{"formula": "In5La6Sr", "sg": "Immm, No. 71", "xc": "r2SCAN", "worst-axis resistivity scaling figure of merit ρ0 × λ [×10⁻¹⁶ Ω m²]": 35.8, "spin polarisation of the current [%]": -2}
{"formula": "RhS6Ta2", "sg": "C2/m, No. 12", "xc": "r²SCAN+rVV10", "450 nm reflectance [%]": 32, "550 nm reflectance [%]": 32, "633 nm reflectance [%]": 31, "650 nm reflectance [%]": 31}
{"formula": "BiRb2Se4Y", "sg": "P2/m, No. 10", "xc": "r²SCAN+rVV10", "modulus of rigidity (G) [GPa]": 23.6, "elastic modulus (E) [GPa]": 59.1, "Poisson's ratio": 0.25, "ρ_calc [g/cm^3]": 5.27, "incompressibility K [GPa]": 39.8, "AU": 1.0}
{"formula": "C2GaV4", "sg": "Cmcm, No. 63", "xc": "r2SCAN", "incompressibility K [GPa]": 216}
{"formula": "LaMgPt", "sg": "P2_1/m, No. 11", "xc": "r2SCAN", "mean atomic volume [A^3/atom]": 23.4}
{"formula": "C6H8MnO4S2", "sg": "P2_12_12, No. 18", "xc": "r²SCAN+rVV10", "elastic stiffness C44 [GPa]": 12.1, "elastic stiffness C55 [GPa]": 14.4, "elastic stiffness C66 [GPa]": 16.9}
{"formula": "MnRh4Ru", "sg": "P4/mmm, No. 123", "xc": "r2SCAN", "max. atomic-sphere spin moment ms [μB]": 3.52}
{"formula": "Br6Na2Te", "sg": "R-3, No. 148", "xc": "r²SCAN+rVV10", "mean atoms-in-molecules (AIM) basin volume for Na [Å3]": 9.5, "mean atoms-in-molecules (AIM) basin volume for Te [Å3]": 19.7, "mean atoms-in-molecules (AIM) basin volume for Br [Å3]": 39.1}
{"formula": "Ag3Br7Ce", "sg": "Cm, No. 8", "xc": "HSE06", "computed smallest direct gap [eV]": 1.18, "bandgap calculated with spin–orbit coupling (SOC) [eV]": 1.09}
{"formula": "CMnO7S", "sg": "P2_1/m, No. 11", "xc": "r²SCAN+U+rVV10", "in-plane conduction-band effective mass [m_e]": 0.64, "electron density-of-states effective mass [m_e]": 6.6, "effective density of states for electrons at T = 300 K [cm^-3]": 4.3e+20, "energy difference from the first conduction band to the next with the same spin [eV]": 1.06, "effective mass (holes) [m_e]": 11, "in-plane hole mass [m_e]": 8.4}
{"formula": "CaOSb2Ti2", "sg": "P4/mmm, No. 123", "xc": "r2SCAN", "worst-axis resistivity scaling figure of merit ρ0 × λ [×10⁻¹⁶ Ω m²]": 154}
{"formula": "anti-Ruddlesden–Popper As2Ca4O", "sg": "I4/mmm, No. 139", "xc": "r2SCAN", "computed energy band gap [eV]": 1.58}
{"formula": "ScHfPd2Al4", "sg": "Amm2", "xc": "r2SCAN", "aluminum 3p occupation number per atom": 2.3, "DOS-weighted average of E − EF over occupied Al 3p states [eV]": -3.22}
{"formula": "C6H8GdNO9S", "sg": "P-1, No. 2", "xc": "r²SCAN+rVV10", "elastic stiffness C45 [GPa]": 1.1, "elastic stiffness C46 [GPa]": -0.9, "elastic stiffness C56 [GPa]": 2.3}
{"formula": "CdHo4Rh", "sg": "F-43m, No. 216", "xc": "r2SCAN", "dip position in the reflection spectrum [nm]": 690, "R at the reflectance dip [%]": 49}
{"formula": "Pu2Rh2In", "sg": "P4/mbm", "xc": "r2SCAN", "site-projected magnetic moment of Pu [μB]": 4.63, "site-projected magnetic moment of Rh [μB]": -0.26}
{"formula": "Li2Mn(SO4)2·2H2O", "sg": "P21/c", "xc": "HSE06", "computed smallest direct gap [eV]": 6.17}
{"formula": "Ag15Nb2V3S20", "sg": "P-42m", "xc": "r²SCAN+rVV10", "conduction-band effective mass [m_e]": 6.60}
{"formula": "Ag2HgRuF8", "sg": "P2/m", "xc": "r2SCAN", "minimum ruthenium–fluorine bond distance d_min [Å]": 1.89, "minimum mercury–fluorine bond distance d_min [Å]": 2.05, "minimum silver–fluorine bond distance d_min [Å]": 2.39}
{"formula": "CoGaSr", "sg": "C2/m, No. 12", "xc": "r2SCAN", "enthalpy of formation [eV/atom]": -0.18}
{"formula": "Al5HfRu6", "sg": "Immm, No. 71", "xc": "r2SCAN", "plasma frequency ωp [eV]": 4.47, "root-mean-square Fermi velocity [×10⁵ m/s]": 3.66, "electrical resistivity times electron MFP [×10⁻¹⁶ Ω m²]": 10.2, "minimum plasma energy ħω_p [eV]": 3.90, "maximum Drude plasma frequency [eV]": 4.85, "figure of merit ρλ along the optimal transport axis [×10⁻¹⁶ Ω m²]": 9.25}
{"formula": "Mn2O3Br", "sg": "Pnma", "xc": "r²SCAN+U", "total magnetic moment per atom [μ_B/atom]": 0.00}
{"formula": "Au5Ba2Pt5", "sg": "Pmmm, No. 47", "xc": "r2SCAN", "electronic DOS at the Fermi energy [per eV per atom]": 0.42}
{"formula": "Ca2O6SnV", "sg": "P2_1/c, No. 14", "xc": "r²SCAN+U", "V-site μ_spin magnitude (incl. SOC) [μB]": 0.80, "net spin moment μS from a spin-orbit calculation [μB per formula unit]": 1.00}